Simulation summary

compound, space group, theory, lowest Γ-point phonon frequency excluding acoustic modes (imaginary reported as negative) [cm-1]
Pt2AuSn, Fm-3m, SevenNet-l3i5 (machine-learned potential), 91.36